HSE06 hybrid DFT predicts that a free-standing 2D crystal of TlGaSeTe (remark: doubtful) has an electron affinity of 4.56 eV.
GGA-PBE predicts that a free-standing 2D crystal of Sb₂SeTe₂ (remark: doubtful) has an electron affinity of 4.57 eV.
GGA-PBEsol gives a sheet of Ge4P2BrCl (+3% uniaxial strain in its plane, at right angles to a shortest lattice vector) (remark: doubtful) an electron affinity of 4.29 eV.
r2SCAN meta-GGA predicts that a free-standing 2D crystal of HfZrSe₆ (remark: doubtful) has an electron affinity of 5.03 eV.
optB88-vdW predicts that a free-standing 2D crystal of CuAlTe₂ (copper aluminum telluride) has an electron affinity of 3.62 eV.
GGA-PBEsol gives a free-standing 2D crystal of Hf₂TiSnS₈ (biaxial strain ε_∥ = +0.8%) an electron affinity of 5.79 eV.
GGA-PBEsol gives a sheet of WMoSe4 (+1% biaxial strain in its plane) an electron affinity of 3.80 eV.
HSE03 predicts that a free-standing 2D crystal of W₂MoS₄Se₂ (biaxial strain ε_∥ = +3%) (remark: doubtful) has an electron affinity of 4.46 eV.
GGA-PBEsol gives a free-standing 2D crystal of WTe₂ (tungsten telluride) an electron affinity of 3.54 eV.
DFT-LDA gives a free-standing 2D crystal of ZrSe₂ (zirconium(IV) selenide) an electron affinity of 5.40 eV.
GGA-PBE predicts that a free-standing 2D crystal of H₃OCl has an electron affinity of 2.06 eV.
HSE06 hybrid DFT predicts that a free-standing 2D crystal of V₂MoO₈ (uniaxial Δa/a_0 = +1%, with a the shortest lattice vector) (remark: doubtful) has an electron affinity of 6.89 eV.
PBE+D3 gives a free-standing 2D crystal of BiSbTe₃ (biaxial strain ε_∥ = +1.5%) an electron affinity of 4.65 eV.
GGA-PBE gives a free-standing 2D crystal of GeS (germanium(II) sulfide) (biaxial strain ε_∥ = -3%) an electron affinity of 3.45 eV.
HSE06@PBE predicts that a free-standing 2D crystal of Ga₂SeS (remark: doubtful) has an electron affinity of 3.44 eV.
MS2 predicts that a free-standing 2D crystal of Sn₂SSe has an electron affinity of 3.30 eV.